First-principles data

| compound | symmetry | system | method | remark | result |
|---|---|---|---|---|---|
| wurtzite ZnO | P63mc | N on O's site, charge -1, no free-carrier scattering, averaged over directions | PBEsol (partly with r2SCAN force constants) + T-matrix and Boltzmann transport | the same calculation in r2SCAN missed its lab check on dopants that give free carriers; the defect's scattering is probably a little low | κ_ph (T = 300 K, n_def = 1 × 10¹⁷ cm⁻³) 46.4 W m-1 K-1; κ_ph (T = 300 K, n_def = 1 × 10¹⁸ cm⁻³) 46.4 W m-1 K-1; phonon thermal conductivity at room temperature and a defect density of 1 × 10¹⁹ cm⁻³ 46.1 W m-1 K-1; lattice thermal conductivity (LTC) with 1 × 10^20 defects/cm^3 at room temperature 43.9 W m-1 K-1; phononic thermal conductivity at room temperature with 1 × 10²¹ defects per cubic centimetre 32.6 W m-1 K-1 |
| diamond cubic Si | - | nearest-neighbor B_{Si}–Cr_{i} pair, charge +1, spin 2, about Cs symmetry, nucleus: Si with 4 Si at 2.35 to 2.45 Å and 1 Cr at 2.50 Å, 2.5 Å from the atom with the most spin | hybrid DFT (HSE06) | - | net spin within the atom's Voronoi cell 0.054 electrons; PAW-sphere s spin population of the atom -0.003 electrons; N_p↑ − N_p↓ in the atom's PAW sphere 0.004 electrons; d contribution to the site's PAW-sphere spin magnetisation 0.007 electrons |
| Cu | Fm-3m | (111) cleavage with Pb replacing Cu atoms at the fracture plane, Pb areal density 4.52 nm⁻², i.e. 1 per 4 in-plane primitive cells, uncharged cell, interlayer spacing 2.06 Å at the cut | r2SCAN+rVV10 on r2SCAN geometries | not checked against measurements | relaxed W_sep (total for the two surfaces) 1.848 J/m^2 |
| a-InGaZnO4 at a low density of 4.75 g/cm³ | - | 24 Zn atoms, no defects, quench #8 | HSE06 on r2SCAN geometries | such values missed their lab check; a learned potential made the glass | average absolute nuclear quadrupole coupling constant C_Q of ⁶⁷Zn across all sites 33.1 MHz; average absolute ⁶⁷Zn NQCC (C_Q) across the 5 sites bonded to 3 O atoms 51.5 MHz; average absolute ⁶⁷Zn NQCC (C_Q) across the 17 sites bonded to 4 O atoms 28.3 MHz |
| Ti8C5 | R-3m | r2SCAN-relaxed structure | DFT (r2SCAN) | - | product of bulk resistivity and electron mean free path for current along a, with constant mean free path 31.4 ×10⁻¹⁶ Ω m²; c-axis ρ₀λ figure of merit in the constant-mean-free-path approximation 35.8 ×10⁻¹⁶ Ω m²; ρλ product (constant mean free path, from the direction-averaged conductivity) 32.7 ×10⁻¹⁶ Ω m² |
| non-crystalline In-Zn oxide of metal composition In:Zn = 1:1 | - | O atom (bonded to 2 In and 2 Zn; 3.09 Å from the defect) at an O vacancy (charge +2; the missing O was bonded to 3 In; nearest metals In at 1.9 Å, In at 2.1 Å, In at 2.6 Å, Zn at 2.9 Å and Zn at 3.3 Å) | HSE06 on r2SCAN geometries | such values missed their lab check; a learned potential made the glass | C_Q (e²qQ/h) of ¹⁷O 3.32 MHz |
| ZrSb | P213 | r2SCAN structure | r2SCAN + Boltzmann transport with a constant mean free path | not checked against measurements | [ρ(B) − ρ(0)]/ρ(0) (orbital, B ⊥ J, mean of three axes, Bλ = 100 T nm) 0.73 %; [ρ(B) − ρ(0)]/ρ(0) (orbital, B ⊥ J, mean of three axes, Bλ = 1000 T nm) 25 %; orbital Δρ_∥/ρ_0 averaged over three axes at Bℓ = 100 T·nm 0.15 %; orbital Δρ_∥/ρ_0 averaged over three axes at Bℓ = 1000 T·nm 3.6 % |
| V_O near the m-HfO2(001)/a-SiO2 interface | - | 2.5 Å into the monoclinic HfO2 from interface 1, total charge 0, reaction: among the atoms of the O vacancy + H2, a step that breaks Hf-H and forms Hf-H and Hf-H | HISS | one path at one site in one model; a more direct path may be much lower; a doubtful saddle; no saddle lies above both ends; not checked against measurements | energy of the transition state with respect to the neutral site plus free H2 0.27 eV |
| RhSi | Pnma | Al_{Rh} | r2SCAN + defect scattering theory | not checked against measurements; only the initial slope, as a whole at.% may add far less; may not be converged with the cell's size | isotropic average of the dilute-limit defect resistivity per at.% 168 μΩ cm per at.%; specific residual resistivity along the a axis (dilute limit) 373 μΩ cm per at.%; dρ_0,b/dc (c → 0) 43.7 μΩ cm per at.%; dilute-limit defect resistivity per at.% for current along c 88.3 μΩ cm per at.% |
| pristine W(110) | - | reaction EtOH → OEt* + H* (by O-H scission; EtOH = ethanol), at a gas pressure of 10 Pa, in a 1.13 nm² simulation cell | transition-state theory on optB88-vdW//r2SCAN+rVV10 | r2SCAN+rVV10 missed its lab check on sticking probabilities | common logarithm of the net per-site reaction rate in s⁻¹ at 150 °C, competition from other reactions ignored 4.6; common logarithm of the net per-site reaction rate in s⁻¹ at 250 °C, competition from other reactions ignored 4.5; common logarithm of the net per-site reaction rate in s⁻¹ at 350 °C, competition from other reactions ignored 4.5; common logarithm of the net per-site reaction rate in s⁻¹ at 450 °C, competition from other reactions ignored 4.4 |
| free-standing (0001) film of 10 cation layers cut from layered hexagonal (P63/mmc) GaN | - | orientation given in the axes of a 3.3 × 3.3 × 4.7 Å cell, both faces clean | one-shot HSE06 on r2SCAN+rVV10 orbitals and geometries | not checked against measurements | surface energy per unit area (mean of both faces) 0.32 J/m^2; total energy with respect to the bulk wurtzite structure (space group P63mc) 532.6 meV per cation; energy of the crystal that it was cut from relative to the bulk wurtzite (P63mc) phase 494.8 meV per cation |
| gas-phase reaction HfCl3(NHEt) → HfCl3 + NHEt | - | - | ωB97M-V//PBE0-D3(BJ) | not checked against measurements | bond dissociation enthalpy (BDE) at 298 K 421.9 kJ/mol; reaction Gibbs free energy at 298 K and 1 bar 372 kJ/mol; reaction Gibbs free energy at 500 K and 1 bar 336 kJ/mol; reaction Gibbs free energy at 700 K and 1 bar 301 kJ/mol |
| gas-phase reaction PtCl2(cod) → PtCl(cod) + Cl | - | cod: 1,5-cyclooctadiene | PBE0-D3(BJ) | not checked against measurements | bond dissociation enthalpy (BDE) at 298 K 356.1 kJ/mol; reaction entropy ΔS_r (298 K, 1 bar) 156 J/(mol K) |
| monoclinic HfO2(-111) hydroxylated to 2.3 bridged and 2.3 terminal OH groups/nm² | - | N atom (bonded to 2 C and Si, and to Hf of the surface) of intact adsorbed trimethyl(pyrrolidino)silane, surface coverage 0.76 nm⁻² | r2SCAN on r2SCAN+rVV10 geometries | - | ground-state partial charge on N from Bader analysis -1.43 e; Bader atomic charge q(N) in the core-hole final state, hole charge counted -1.28 e; number of electrons gained by the adsorbate on core-hole formation from Bader analysis, which overestimates the charge transfer 0.16 |
| a-Si3N4 with 4.3 NH2/nm² and 4.3 NH/nm² | - | Mo(CO)6 adsorbed on a full inhibitor layer of 1,2,4-triazole (bound by triazole + NH2* → C2H2N3* + NH3; 3.4 per nm²), less one molecule per cell,, surface cell area 1.16 nm² | transition-state theory on optB88-vdW//r2SCAN+rVV10 | not checked against measurements; one patch of a glass that a learned potential made; the slab has a lower form; with estimated vibrations | E_a(molecular desorption, 250 °C) in the Arrhenius rate law 0.76 eV; log10 of the molecular desorption rate constant in s⁻¹ at 150 °C 7.4; log10 of the molecular desorption rate constant in s⁻¹ at 250 °C 9.1; log10 of the molecular desorption rate constant in s⁻¹ at 350 °C 10.3 |
| pseudomorphic Fe overlayer on clean ZrN(100) | - | - | RPBE | the same calculation in r2SCAN+rVV10 missed its lab check on wetting | energy change per atom on transferring metal from its unstrained bulk to monolayer 1 (negative when it wets) 1.36 eV; energy per atom to add ML 2, referenced to strain-free bulk metal -0.51 eV; energy per atom to add ML 3, referenced to strain-free bulk metal 0.24 eV; energy per unit area to cover the bare substrate with one monolayer taken from the bulk metal 2.08 J/m^2; −E_ads per atom for the first monolayer, relative to free atoms (positive = bound) 2.91 eV |